Simulation summary

| Compound | Symmetry | Case | Theory | Remark | Result |
|---|---|---|---|---|---|
| (010)-oriented Sc3Ru2Co surface | Cmmm, no. 65 | slab thickness = 6.6 Å | GGA-PBEsol | - | density of states within about 0.2 eV of the Fermi energy 1.173 states/eV per atom |
| (110)-oriented La2YNi surface | P4mm, no. 99 | slab thickness = 9.8 Å | HSE06 hybrid DFT | doubtful | density of states within about 0.2 eV of the Fermi energy 0.837 states/eV per atom |
| (100)-oriented BaMn2Bi2 surface | I4/mmm, no. 139 | slab thickness = 9.1 Å | r2SCAN meta-GGA | not the ground state | density of states within about 0.2 eV of the Fermi energy 0.660 states/eV per atom; spin polarization ratio near the Fermi energy -52.46 %; maximum site-projected spin moment 4.053 Bohr magnetons |
| WRh2Co | Ama2, no. 40 | - | HSE06 hybrid DFT | - | density of states within about 0.2 eV of the Fermi energy 0.400 states/eV per atom; spin polarization ratio near the Fermi energy 27.92 %; maximum site-projected spin moment 1.933 Bohr magnetons |
| (001)-oriented Mn2Pd3Au6 surface | C2/m, no. 12 | slab thickness = 9.8 Å | PBEsol+SOC | - | density of states within about 0.2 eV of the Fermi energy 0.409 states/eV per atom; maximum site-projected spin moment 4.034 Bohr magnetons; magnitude of the largest atomic orbital magnetic moment 0.020 Bohr magnetons |
| (10-10)-oriented La3CoAl3Si2 surface | P-62m, no. 189 | slab thickness = 6.1 Å | r2SCAN+rVV10 | - | density of states within about 0.2 eV of the Fermi energy 0.782 states/eV per atom |
| (100)-oriented Hf2IrSi2 surface | P4/mbm, no. 127 | slab thickness = 12.4 Å | r2SCAN meta-GGA | - | density of states within about 0.2 eV of the Fermi energy 0.314 states/eV per atom |
| Ti2VMo2 | - | (0001) thin film, roughly 14 angstroms thick, using the ordered phase's crystallographic axes | GGA-PBEsol | - | density of states within about 0.2 eV of the Fermi energy 1.232 states/eV per atom |
| PtCu3 | I4/mmm | (100) surface, 7.4 Å film | DFT-LDA | - | density of states within about 0.2 eV of the Fermi energy 0.384 states/eV per atom |
| Hf2ZrNbN4 | P-6m2, no. 187 | - | r2SCAN+SOC | - | density of states within about 0.2 eV of the Fermi energy 0.356 states/eV per atom |
| (001)-oriented RbFeS2 surface | C2/c, no. 15 | slab thickness = 4.8 Å | DFT-LDA | - | density of states within about 0.2 eV of the Fermi energy 0.893 states/eV per atom; spin polarization ratio near the Fermi energy -34.68 %; maximum site-projected spin moment 2.137 Bohr magnetons |
| (110)-oriented ScAuAg surface | I4mm, no. 107 | slab thickness = 12.4 Å | GGA-PBEsol | - | density of states within about 0.2 eV of the Fermi energy 0.528 states/eV per atom |